r2SCAN meta-GGA gives the MnGe (202̄1) surface in #191 a surface energy of 1.4 J/m2. r2SCAN+rVV10 gives CuMoS2 in P21/c an energy of formation of -0.7 eV/atom. r2SCAN meta-GGA predicts that SrCrCoPdP₃ in #7 has an energy of formation of -0.7 eV/atom. r2SCAN meta-GGA predicts that CrTa₁₇N₉ in #8 has a shear modulus of 118 GPa and a Young's modulus of 310 GPa.